## luzonite Ga3AlAs4 [P-43m], interstitial Ni, an ordered alloy
DFT-HSE06 results
remark: a lower state may be missing; this method missed its lab check on levels
spectral width of the emission at T = 300 K (e⁻ capture, initial q = +1): 0.24 eV